compound & system & method & remark & infrared intensity I_⊥ (per cell, field perpendicular to the surface plane) [km/mol] \\
\hline
hydroxylated α-Al2O3(0001), with 15.3 bridging OH per nm² & band of the bend of CH bonded to two C (mixed with the C-C stretch of CH bonded to two C; the highest in wavenumber of 7 such; one mode per cell) at the reacting site after the step O-H* + Hf(MeCp)2Me(OMe) → O-Hf(MeCp)2(OMe)* + CH4, 1.4 nm² cell & GGA-PBEsol & not checked against measurements; the product may have lower forms & 5.2 \\